DFT results

[DFT-r2SCAN] UNi3 in P63/mmc, No. 194: ΔE_f = -0.19 eV/atom
[Boltzmann equation in r²SCAN+rVV10] SiTe in Cmc21, No. 36: ratio of coherence conductivity κ_c to total lattice thermal conductivity κ_L at 300 K (BTE with the r2SCAN functional) = 0.25 %, lattice thermal conductivity anisotropy ratio κ_max/κ_min at 300 K (BTE, r2SCAN) = 8.82, minimum over directions of the lattice thermal conductivity κ_l at 300 K from r2SCAN Boltzmann transport = 1.58 W/mK, mean phonon Γ/ω at 300 K (r2SCAN BTE) = 0.77 %, BTE-calculated mean phonon thermal conductivity κ_ph at 300 K using the r²SCAN functional = 9.58 W/mK, direction-averaged lattice thermal conductivity κ_L for 20 nm grains at 300 K from dispersion-corrected r2SCAN = 3.79 W/mK
[optB86b-vdW] Pb2SiAs in R-3m: atomic volume = 27.6 Å^3/atom
[DFT-r2SCAN] MgGe in P4/mmm, No. 123: mass per unit volume = 4.29 g/cm³, E_hull (compound itself excluded from the hull) = 219 meV per atom, energy of cohesion = 2.84 eV/atom, N(E_F) = 0.34 per eV per atom